Calculated properties

[PBE0-D3(BJ)/SMD//B3LYP-D4] aqueous-phase Si–O bond cleavage of Si(NH₂)(OH)₂–OSiH₃ (silicon oxynitride cluster) involving two HF, 1 M pre-complexed etchant, +3 explicit H2O, associative route (remark: this method missed its lab check; the change with temperature is unreliable; probably overstates the barrier, as another protonated group would leave first): log10 of the Eyring rate per bond in s⁻¹ (80 °C, 1 mol/L of preassociated etchant) = 5.6